Q: What does r2SCAN+rVV10 give for the (11-20) surface of CsMnVCl6 (P312) (9.5 Å film)?
A: The theoretical band gap is 0.50 eV.

When bulk V3B2 (P4/mbm) is measured, the band gap is 0 eV (metallic, no gap).
Q: What does HSE06 give for the (101) surface of V3B2 (P4/mbm) (6.6 Å film)?
A: The theoretical band gap is 0.00 eV.

Q: What does AM05 give for the (11-20) surface of RbNaPb2As2 (P3m1) (8.5 Å film)?
A: The theoretical band gap is 0.33 eV.

Task: estimate the HSE06 result for a Sc$_5$RhIn$_4$(110) slab (P4/mmm, #123) (8.9 Å thick).
Answer: theoretical band gap 0.00 eV